Simulation summary

crystal, space group, functional, calculated Eg [eV], measured
rock salt yttrium mononitride, "Fm3̄m, no. 225", GW (G₀W₀@r2SCAN), 0.8, band gap = 1.5 eV